First-principles data

Al$_3$GaO$_6$ (Cm); DFT-PBE; excess enthalpy over a mechanical mixture of C2/m Al$_2$O$_3$ and C2/m Ga$_2$O$_3$: 2.416 meV/atom
monoclinic AlGaO$_3$; DFT-PBEsol; excess enthalpy over a mechanical mixture of C2/m Al$_2$O$_3$ and C2/m Ga$_2$O$_3$: -15.53 meV/atom